wolframite-type FeMoO4, (110)-oriented surface, 3.6 Å thick film | r²SCAN | net moment 0.67 μB per atom
SrLaAuSTe2 (Cmcm), K_{Sr} center, substitution level 1/6 | SevenNet-0 (machine-learned potential) | substitution energy 1.28 eV
Zr-V-Ru compound ZrV4Ru5 (P4/mmm) | r²SCAN | lattice constant a 2.977 Å | lattice constant c 16.04 Å
PuOF (P4/nmm) | r²SCAN (remark: doubtful) | calculated band gap 0.00 eV
Pb8SSe7 (Pmmm), neutral S_{i} center, supercell size: 32 atoms, reference: pure elements | r²SCAN | defect formation energy 1.38 eV
Pb3SSeTe (C2/m), (100)-oriented surface, 19.5 Å thick film | HSE06 | calculated band gap 0.89 eV
MoTaS2Se2 (P-6m2), neutral Ta_{i} center, supercell size: 24 atoms, reference: pure elements | PET-OMAD-S (machine-learned potential) (remark: doubtful: it includes the strain energy of another functional's geometry) | defect formation energy 0.64 eV
Hf2TeS3Cl4 (Cm) | HSE06+D3(BJ) | median energy of the optical transitions 6.967 eV
CaMoSiO5 (C2/c), In_{Si} center, substitution level 1/4 | PBEsol+DMFT | largest lasting moment of a d shell in the paramagnet 1.581 μB | largest instantaneous moment of a d shell 2.078 μB
TaVFe (Imma) | PBEsol | volume 13.4 Å³ per atom
Pt2Pd7 (P-62m), neutral Pt vacancy, 27-atom cell | r²SCAN | mean outward shift of the defect site's first shell of neighbours -0.157 Å | largest shift of a host atom 0.774 Å
LiTaCoGa (F-43m), (110) surface, 8.3 Å film | r²SCAN | work function 3.37 eV
Ti3Nb3Rh4Cu4Al2 (Fmm2) | PET-OMAD-S (machine-learned potential) | shear modulus (Hill average) 47.66 GPa | Young's modulus (Hill average) 130.2 GPa | highest zone-centre vibration of the computed cell 310.1 cm⁻¹ | energy of mixing from Ti3Rh2Cu2Al and Nb3Rh2Cu2Al in the Pmm2 structure -4.093 meV/atom | Poisson's ratio (Hill average) 0.366 | longitudinal speed of sound in a polycrystal 5.249 km/s
palladium copper boride Pd5Cu5B2 (F-43m), Ga_{B} center, substitution level 1/4 | r²SCAN | lattice constant a 10.68 Å | mean distance from the doped site to its 6 nearest neighbours 2.419 Å | change in volume per atom 4.529 %
Mg-Rh-Bi compound Mg5Rh6Bi (Cmmm) | PBEsol | volume 15.2 Å³ per atom
Ta-Mn compound Ta3Mn (P4/mmm), (110)-oriented surface, 6.6 Å thick film | MACE-MPA-0 (machine-learned potential) | surface energy 2.41 J/m²
magnesium ruthenium rhodium silicide MgRuRhSi (F-43m), (110)-oriented surface, 10.5 Å thick film | r2SCAN+SOC | work function 4.31 eV
niobium telluride Nb5Te4 (I4/m) | BEEF-vdW | density of states within about 0.4 eV of the Fermi level 0.675 states/eV per atom
Ti3TaAl2C2 (P3m1), Ag substituting for Ti (site 2 of 3), 1 in 12 | HSE06 | density of states within about 0.4 eV of the Fermi level 0.375 states/eV per atom
K2FeC4O4 (Fddd), Os_{Fe} center, substitution level 1/4 | HSE06 | lattice constant a 5.608 Å | lattice constant b 11.62 Å | lattice constant c 23.70 Å | mean distance from the doped site to its 4 nearest neighbours 1.880 Å | change in volume per atom 1.953 %
strontium lanthanum telluride Sr2LaTe3, (11-20)-cut slab, ≈9-Å-thick layer, film plane {110} in the underlying cubic frame, outermost Sr exchanged for Ba | PBEsol | mean distance to the nearest neighbour 3.191 Å | height between the outermost atoms 7.360 Å | distance from a replaced site to the nearest atom of the rest of the film 3.290 Å
W-Pt-Cu compound WPt4Cu3 (I4/mmm), (100)-oriented surface, 7.8 Å thick film | LDA (remark: doubtful: it includes the strain energy of another functional's geometry) | surface energy 2.81 J/m²
NbSi2C3 (Imm2), (100)-oriented surface, 9.4 Å thick film | HSEsol | density of states within about 0.2 eV of the Fermi level 0.215 states/eV per atom
Ru-Ir compound RuIr (P-3m1) | optB88-vdW | density of states within about 0.2 eV of the Fermi level 0.886 states/eV per atom | mean Fermi velocity 5.188 10⁵ m/s
Li2BaSiSSe3 (Cm), Cl substituting for Se (site 1 of 2), 1 in 12 | revTPSS | net spin moment of the cell 1 μB | largest spin moment on one atom 0.263 μB
Ru2Pt2NiAl5 (P4/mmm) | MACE-MPA-0 (machine-learned potential) | bulk modulus 198 GPa
K2GeF6 (Fm-3m) | HSE06 | lattice constant a 8.329 Å | density 3.044 g/cm³ | mean distance to the nearest neighbour 2.057 Å | shortest distance between two atoms 1.800 Å [experimental value: a = 8.357 Å (cubic), density 3.01 g/cm³ (cubic)]
Hf4InC2As (P-6m2) | PET-MAD-S 1.6 (machine-learned potential) | shear modulus (Hill average) 102.0 GPa | Young's modulus (Hill average) 245.9 GPa | elastic constant C11 260.6 GPa | elastic constant C12 53.88 GPa | elastic constant C13 77.33 GPa | elastic constant C33 328.5 GPa
sodium mercury fluoride Na2HgF4 (C2/m) | HSE06 | calculated band gap 4.22 eV
Hf2CN (I41/amd), O substituting for N, 1 in 8 | PBEsol | density of states within about 0.4 eV of the Fermi level 0.224 states/eV per atom
rubidium chromium iodide RbCrI3 (C2/m), (100)-oriented surface, 20.4 Å thick film | HSE12 | ionization potential 5.48 eV
lanthanum zinc silicide LaZn3Si (I4mm), (100)-oriented surface, 6.2 Å thick film | r²SCAN | mean distance to the nearest neighbour 2.604 Å | distance between the film's outermost nuclei 4.537 Å | shortest distance between two atoms 2.396 Å